Simulation summary

When Cu2PtFe (No. 99) (at the lattice parameters of FeNiCu2) is calculated with r²SCAN, the magnetization M is 0.76 Bohr magnetons per atom.

We ran WC on AlNiRuMn (No. 216) (uniaxial [001] strain of +2.25%, laterally clamped) and found that its magnetization M is 0.99 Bohr magnetons per atom.

When CuCl3 (No. 12) is calculated with HISS, the magnetization M is 0.00 Bohr magnetons per atom.

We ran sX-LDA on SnTlMn (No. 107) and found that its magnetization M is 1.57 Bohr magnetons per atom.